compound; symmetry; system; functional; remark; result
octafluorocyclobutane adsorbed on TiN(111), with a full layer of O in the places of the next N, and H on one O in three; -; non-dissociative adsorption, θ = 1.08 nm⁻²; r²SCAN+rVV10; "not checked against measurements; an idealized termination"; adsorption energy (negative if bound) -0.49 eV
InGaZnO4; P2/m, No. 10; substitutional P impurity at the O site, Ga and Zn ordered in rows, charge +2, spin 1/2, on the O site with 2 Ga and 2 Zn at a mean 2.03 Å, about C1 symmetry, nucleus: O with 1 Ga at 1.97 Å and 3 In at 2.18 to 2.38 Å, 2.73 Å from the atom with the most spin; r²SCAN on HSE06 geometries; "this charge is never the stable one; in a test radical the isotropic part was over 25% off the all-electron value"; "isotropic ¹⁷O hyperfine coupling a -16.1 MHz; axial ¹⁷O hyperfine coupling b (A∥ = a + 2b) -9.19 MHz"
P42/nmc tetragonal ZrO2, Gd on 12.5% of cation sites, compensating O vacancies on 3.12% of O sites; -; no applied stress, one SQS realization with cell contents Zr28Gd4O62; HSE06 hybrid DFT; "not checked against measurements; the tetragonal cell is distorted, and is tetragonal only on average; the cell is held, and may deform if free"; mean optical permittivity 4.61
splitting of the Si–N linkage of Si(OSiH3)2(NH2)-NHSiH3 (a molecular model of silicon oxynitride) by HF acting with the H3O⁺ cation in aqueous media; -; associative route in 1 M pre-associated etchant with 3 extra explicit solvent waters, an alternative to the lowest-lying route located; LC-ωPBE-D3(BJ)/SMD//B3LYP-D4; "this method missed its lab check; ωB97M-V's Si-N barriers are far below those from measured etch rates"; Gibbs energy barrier at 25 °C (largest rise from the reactants or any minimum reached first) 53.7 kJ/mol